crystal; system; theory; result
[Ga(C₂H₈N₂)(H₂O)₄]³⁺ in aqueous solution; "octahedral, singlet, ligand bound by 2 amine N; ligand, in any protonation state: ethylenediamine"; B3LYP-D4/C-PCM with 12 explicit outer waters; "⟨r(Ga–N_amine)⟩ 2.074 Å; mean Ga–O(aqua) distance 2.015 Å; total number of HBs donated to the outer solvating waters 9; hydrogen-bond number NHB (donor: outer waters, acceptor: solute) 1"
Ga(C₂H₇NO)(OH)(H₂O)₃²⁺ (aq); "octahedral, singlet, ligand bound by 1 alcohol OH and 1 amine N, protonated at coordinated alcohol O; ligand, in any protonation state: ethanolamine"; B3LYP-D4/C-PCM with 12 explicit outer waters; "⟨r(Ga–N_amine)⟩ 2.073 Å; mean bond length from Ga to the ligand's alcohol OH 2.083 Å; average gallium–hydroxide bond distance 1.907 Å; mean Ga–O(aqua) distance 2.024 Å; total number of HBs donated to the outer solvating waters 8; hydrogen-bond number NHB (donor: outer waters, acceptor: solute) 2"